First-principles data

Within r2SCAN meta-GGA, rhombohedral NaAuBr2 (space group R-3m) (pressurized to 1 GPa) (remark: doubtful) is found to have an orientationally averaged effective hole mass (harmonic average) of 1.036 m₀.
orthorhombic Ge2N2O (space group Cmc21) (-3.6% biaxial strain parallel to (100), zero out-of-plane strain) was studied in DFT-LDA, where its orientationally averaged effective hole mass (harmonic average) equals 1.956 m₀.
La2TaNbO8 (space group P2) (on the lattice of Lu2TaNbO8) was studied in vdW-DF2 (remark: doubtful), where its orientationally averaged effective hole mass (harmonic average) equals 1.226 m₀.
tetragonal SrPbTi2O6 (space group P4/mmm) (-3% biaxial strain parallel to (001), zero out-of-plane strain) was studied in r2SCAN meta-GGA, where its orientationally averaged effective hole mass (harmonic average) equals 0.745 m₀, its ΔE vs. the undeformed cell equals 35.21 meV/atom and its mean biaxial stress (tension positive) equals -16.35 GPa.
Within rev-vdW-DF2, W2Se3Te (space group P3m1) (-0.5% biaxial strain in the (0001) plane) is found to have an orientationally averaged effective hole mass (harmonic average) of 1.114 m₀, a ΔE vs. the undeformed cell of 0.761 meV/atom and a mean biaxial stress (tension positive) of -1.056 GPa.
Within DFT (PBEsol), K2AgInF6 (space group Fm-3m) (remark: doubtful) is found to have an orientationally averaged effective hole mass (harmonic average) of 1.863 m₀.
BaSrTi2O6 (space group P4/mmm) (+1% uniaxial strain along [001], other dimensions held) was studied in DFT (PBE) (remark: doubtful), where its orientationally averaged effective hole mass (harmonic average) equals 1.239 m₀.
Within DFT (PBEsol), delafossite ScCuO2 (space group R-3m) (under +1.5% shear between [11-20] and [1-100]) (remark: doubtful) is found to have an orientationally averaged effective hole mass (harmonic average) of 0.890 m₀.
Within DFT (PBEsol), cubic Pb2ZrTiO6 (PZT 50/50) (space group Fm-3m) is found to have an orientationally averaged effective hole mass (harmonic average) of 0.430 m₀.
Within DFT (PBE), monoclinic In2Ga2P3As (space group Pm) is found to have an orientationally averaged effective hole mass (harmonic average) of 0.110 m₀.
trigonal ordered Mg0.5Zn0.5Te (space group P3m1) was studied in PBE+D3, where its orientationally averaged effective hole mass (harmonic average) equals 0.309 m₀.
tetragonal Li2TiWO6 (space group P4/m) was studied in r2SCAN meta-GGA (remark: doubtful), where its orientationally averaged effective hole mass (harmonic average) equals 1.785 m₀.
rhombohedral GeC (germanium carbide) (space group R-3m) was studied in DFT (PBE), where its orientationally averaged effective hole mass (harmonic average) equals 0.289 m₀, its isotropic shear modulus μ (Hill approximation) equals 128.0 GPa, its polycrystalline Young's modulus (Hill) equals 298.7 GPa, its elastic modulus C11 equals 358.1 GPa and its elastic modulus C12 equals 59.52 GPa.
cubic perovskite cesium cadmium fluoride (+2% biaxial strain parallel to (001), zero out-of-plane strain) was studied in r2SCAN meta-GGA (remark: doubtful), where its orientationally averaged effective hole mass (harmonic average) equals 1.038 m₀.
β-lithium metatitanate was studied in DFT (PBE) (remark: doubtful), where its orientationally averaged effective hole mass (harmonic average) equals 1.596 m₀.
rhombohedral Hf3SSe5 (space group R3) (-1% (0001) biaxial strain) was studied in rev-vdW-DF2 (remark: doubtful: the gap is so narrow that the bands may be inverted), where its orientationally averaged effective hole mass (harmonic average) equals 0.252 m₀.